Simulation summary

Task: estimate the harmonic transition-state theory on RPBE//rev-vdW-DF2 result for the reaction Ru(cymene)(tmm)* → Ru(cyclo[C(C(CH3)2)CHCHC(CH3)CHCH])(tmm)* + H* on Ru(0001) (cymene: p-cymene, tmm: trimethylenemethane) (remark: an adsorbate's ring lies on the surface, and has nearly left its metal).
Answer: log10 of the backward rate constant in s⁻¹ (300 °C, per site at unit coverages) -10.1